Computed values

* monoclinic ZrO2 in P21/c, Mn on Zr's site, charge 0, spin 3/2, about C1 symmetry: PBEsol on HSE06 geometries total manganese spin population 2.79 electrons, total oxygen spin population 0.16 electrons, total zirconium spin population 0.04 electrons